Simulation summary

HSE06 hybrid DFT predicts that magnesium-site cadmium (site 2 of 3) in Ba2 Ga3 In1 Mg4 in #115 (1/16 substitution) (remark: doubtful: it includes the strain energy of another functional's geometry) has a ΔE_sub of -0.13 eV.
r2SCAN meta-GGA gives Rh4Pt5 in I4/mmm a DOS within ~0.4 eV of E_F of 1.564 states/eV per atom, a modulus of rigidity (Hill average) of 106.1 GPa, a Hill Young's modulus E_H of 282.2 GPa, a single-crystal elastic constant C11 of 425.8 GPa, a single-crystal elastic constant C12 of 184.6 GPa and a single-crystal elastic constant C13 of 220.3 GPa.
SevenNet-l3i5 (machine-learned potential) predicts that the (010) Ca1 Ni2 P4 surface in #70 (4.6 Å thick layer) has a surface formation energy of 0.68 J/m^2.
SevenNet-l3i5 (machine-learned potential) gives As1 Au2 Pd10 Sb1 in #139 a B_0 of 136 GPa.